Simulation summary

compound & symmetry & theory & result \\
\hline
tetragonal Hf₅Cd & P4/mmm & SevenNet-l3i5 (machine-learned potential) & elastic constant C44 36.41 GPa; Poisson's ratio (Hill average) 0.368; longitudinal speed of sound in a polycrystal 3.218 km/s; transverse speed of sound in a polycrystal 1.470 km/s; elastic Debye temperature 175.2 K \\
Ca2PdCuP2 & P-6m2 & MACE-MPA-0 (machine-learned potential) & elastic constant C44 34.38 GPa; Poisson's ratio (Hill average) 0.285; longitudinal speed of sound in a polycrystal 5.240 km/s; transverse speed of sound in a polycrystal 2.876 km/s; elastic Debye temperature 354.8 K \\
rhombohedral In₂Ga₅P₆Sb & R3m & PET-OMAD-S (machine-learned potential) & elastic constant C44 22.28 GPa; Poisson's ratio (Hill average) 0.304; Vickers hardness (empirical estimate) 4.656 GPa; longitudinal speed of sound in a polycrystal 4.866 km/s; transverse speed of sound in a polycrystal 2.581 km/s; elastic Debye temperature 303.3 K \\
rhombohedral ordered Cd₀.₆Hg₀.₄Se₀.₂Te₀.₈ & R3m & Stillinger-Weber (force field) & elastic constant C44 17.06 GPa; Poisson's ratio (Hill average) 0.314; longitudinal speed of sound in a polycrystal 3.209 km/s; transverse speed of sound in a polycrystal 1.673 km/s; elastic Debye temperature 174.5 K \\